Calculated properties

* ZrCu2P2 (P-3m1), +2.4% [0001] uniaxial strain: DFT-r2SCAN density of states within about 0.2 eV of the Fermi energy 0.133 states/eV per atom
* Ni3Fe3Si2 (Pmmm), (100) biaxial strain, ε = -1%: DFT-PBE density of states within about 0.2 eV of the Fermi energy 0.650 states/eV per atom, spin polarisation in the vicinity of the Fermi level -55.63 %, maximum atom-resolved spin moment 2.053 Bohr magnetons, elastic strain energy 1.462 meV per atom, average in-plane stress (tensile positive) -2.057 GPa